Computed values

With r²SCAN on HSE06 geometries, we obtain for N on O's site next to Nb on Hf's site in monoclinic HfO2 in P21/c (charge +1, spin 1/2, on the O site with 3 Hf at a mean 2.08 Å, about C1 symmetry, nucleus: N with 1 Nb at 2.01 Å and 2 Hf at 2.17 to 2.23 Å, part of the defect and with the most spin) (remark: this charge is never the stable one) a quadrupole coupling eQVzz/h of ¹⁴N of 5.96 MHz and a net spin on the atom (in its Voronoi cell) of 0.808 electrons.
Calculations on an O atom (neighbours Ga at 1.89 Å (which has 5 O), In at 2.14 Å (6 O), In at 2.24 Å (4 O), In at 2.28 Å (6 O); 2.93 Å from the defect) at an O vacancy holding one H (charge 0; as H on metal; the missing O was bonded to 2 In and 1 Zn; nearest metals In at 1.9 Å, In at 2.1 Å, Zn at 2.1 Å, Ga at 3.3 Å and Zn at 3.4 Å) in non-crystalline InGaZnO₄ formed by cooling at 3 kelvin per picosecond with LAK on r²SCAN geometries (remark: not checked against measurements; a learned potential made the glass; it may ionize in a larger cell; this form is never the stable one in HSE06) yield an isotropic ¹⁷O hyperfine coupling of -61.0 MHz, a principal ¹⁷O hyperfine value (smallest in size) of -54.5 MHz, a principal ¹⁷O hyperfine value (middle in size) of -54.8 MHz and a principal ¹⁷O hyperfine value (largest in size) of -73.8 MHz.
Calculations on the reaction Pt(CH3)2(CO)2* → Pt(CH3)2(CO)* + CO* on Si-terminated PtSi(011) (axes b < a < c) precovered with 5.7 I per nm² (1.58 nm² cell) with RPBE//rev-vdW-DF2 (remark: the barrier may be too high, as the path starts above the reactants' lowest state; no saddle was found on the path; it binds differently on the clean surface) yield an energy of the proposed path's top less that on the clean surface, both relative to the gas of 1.02 eV.
Calculations on S migration by the interstitial mechanism in TiAl3 in I4/mmm (in the slowest direction, along [001]) with r²SCAN+rVV10 + harmonic transition-state theory on rescaled r²SCAN geometries and vibrations (remark: not checked against measurements; one saddle of the network is mostly a move of host atoms, with an assumed prefactor; most of the impurity would be trapped at vacancies, so a measured diffusivity would be lower) yield a log10 of the diffusivity in m²/s (100 °C) of -18.9, a log10 of the diffusivity in m²/s (400 °C) of -12.6, a log10 of the diffusivity in m²/s (800 °C) of -9.6, an activation energy of diffusion (Arrhenius slope at 400 °C) of 1.06 eV and a log10 of the diffusion prefactor D0 in m²/s (400 °C) of -4.6.
With PBEsol on r²SCAN geometries, we obtain for dissolved K in Ta₂C in P-3m1, no. 164 (chemical potentials bounded by the elemental phases or spontaneous vacancy formation, competing compounds not considered) (remark: the same calculation in r2SCAN missed its lab check) an equilibrium activation energy of diffusion by Ta vacancies, from its most stable site (Ta-rich) of 7.75 eV and an equilibrium activation energy of diffusion by Ta vacancies, from its most stable site (C-rich) of 6.75 eV.
With r²SCAN on HSE06 geometries, we obtain for the As–vacancy complex (As_Ga–V_Ga) in GaAs (charge 0, spin 1/2, about C1 symmetry, nucleus: As with 4 Ga at 2.45 to 2.47 Å, 4.05 Å from the atom with the most spin) (remark: probably depends on the cell's size; rough, as it's sensitive to the k-mesh) a quadrupole coupling eQVzz/h of ⁷⁵As of 8.02 MHz.
Calculations on an O atom (bonded to 1 In and 3 Zn; 3.06 Å from the defect) at interstitial H (charge -1; as H on metal; nearest metals Zn at 1.7 Å, In at 1.9 Å, In at 3.1 Å, Zn at 3.2 Å and In at 3.2 Å) in amorphous multicomponent oxide with In, Ga and Zn cations in a mole ratio of 4:1:1 with HSE06 on r²SCAN geometries (remark: such values missed their lab check; a learned potential made the glass; usually not the lowest form at this charge) yield a quadrupole coupling C_Q of ¹⁷O of -1.47 MHz.
With r²SCAN+rVV10, we obtain for a Se atom (bonded to 2 H, and to 2 Mo of the surface) of intact adsorbed H2Se on clean Mo(110) (surface coverage 0.89 nm⁻²) (remark: at best metastable, as a reacted form is lower) a bond length Se-H of 1.50 Å, a bond length Se-Mo (to the surface) of 2.59 Å and a height above the adsorbate-free surface's top heavy atom of 2.2 Å.
Calculations on the reaction Si-N + HCl → Si-Cl + H-N of one molecule with one Si-N bond in amorphous Si2N2O (at one 1.73 Å bond picked for a low transition state, with the attacked Si bonded to 1 O and 3 N, and the leaving N to 3 Si at angles of 93° and 156° to the bond) with rev-vdW-DF2 on r²SCAN+rVV10 geometries (remark: the same calculation in r2SCAN+rVV10 missed its lab check on reaction energies; a learned potential made the glass; the attacked bond doesn't fully break) yield a reaction energy (from the free gas and the empty glass, negative if favourable) of 0.07 eV.
Calculations on a Zn atom (bonded to 4 O; 2.83 Å from the defect) at interstitial H (charge -1; as a hydroxyl; nearest metals Ga at 2.4 Å, Ga at 2.6 Å, Zn at 2.6 Å, Zn at 2.8 Å and Zn at 3.0 Å) in amorphous Ga-Zn-O with Ga:Zn = 1:2 with r2SCAN meta-GGA (remark: not checked against measurements; a learned potential made the glass; metals trap two of the electrons, and in HSE06 such forms are almost never as stable as charge +1; without the cell's charged background, about 0.2 eV higher per unit of positive charge; with the core hole its sign may differ) yield an initial-state Zn 1s binding-energy shift (relative to its element's mean in the defect-free film) of 0.12 eV and an initial-state Zn 1s binding-energy shift (relative to the same atom without the defect) of 0.15 eV.
Calculations on EtCp-covered RuAl(110) with Al/Ru termination (simulation cell of 1.77 nm² in the surface plane) with r²SCAN+rVV10//rev-vdW-DF2 (remark: not checked against measurements; a forced packing, past saturation; the slab's lower magnetic state isn't used) yield a mean formation energy per adsorbate (4.5 per nm², against CH4(g) and H2(g)) of 7.24 eV.
With ωB97X-D3(BJ), we obtain for the abstraction Nb(CH₃)₃Cl₂(g) + CH₃(g) → Nb(CH₃)₃Cl(g) + CH₃Cl(g) a Hirshfeld charge on the Nb in the first product of 0.73 e, a C-Cl distance (new bond in the second product) of 1.77 Å, a C-Cl Mayer bond order (new bond in the second product) of 0.97 and a Hirshfeld charge on the C in the second product of -0.08 e.
With ωB97X-D3(BJ), we obtain for the reactant complex of the gas-phase protolysis Ti(N(CH3)2)3Cp + HCOOH → Ti(N(CH3)2)3(HCOO) + CpH (singlet state) an entropy at 298 K and 1 bar relative to the separated reactants of -182.8 J/(mol K), a N-H distance (additional bond between the two reactants) of 1.57 Å, a N-H Mayer bond order (additional bond between the two reactants) of 0.18 and a total Hirshfeld charge on the first reactant's atoms of 0.15 e.
Calculations on an N atom (bonded to 1 H at 1.03 Å and 3 Si at 1.84 to 1.90 Å; bonded to the added H; 0.8 Å into the 4H-SiC from the interface) at interstitial H (charge +1; 0.1 Å into the amorphous SiO2 from the interface) in a stack of SiO₂/4H-SiC(11-20) structure after nitridation with r²SCAN ΔSCF on HSE06 geometries (remark: atoms' shifts narrowly missed their lab check; one small model of the interface) yield a core-level N 1s binding-energy shift (relative to the same atom without the defect) of 2.83 eV.
Calculations on randomly placed Ga atoms on Ta sites in Ta in Im-3m, no. 229 (3.0 for every 100 atomic sites of the perfect crystal) with r²SCAN on PBEsol geometries yield a density of states at the Fermi level of 1.1 states/(eV atom).
Calculations on the Si–O complex (Si_La–Oᵢ) in hexagonal La₂O₃ (charge +2, spin 1/2, about Cs symmetry, nucleus: La with 8 O at 2.31 to 3.20 Å, 2.59 Å from the atom with the most spin, mean of 2 alike) with HSE06 hybrid DFT yield a net spin on the atom (in its Voronoi cell) of -0.001 electrons, a net p spin on the atom (in its PAW sphere) of 0.001 electrons and a net d spin on the atom (in its PAW sphere) of -0.002 electrons.